Calculated properties

[MACE-MPA-0 (machine-learned potential)] Pb7S2Se3Te2 (space group P-1), Sb dopant on a Se site (site 1 of 2), 1 in 6: substitutional energy = 1.55 eV
[SevenNet-0 (machine-learned potential)] platinum(II) sulfide (space group P42/m), C dopant on a S site, 1 in 16: substitutional energy = 3.01 eV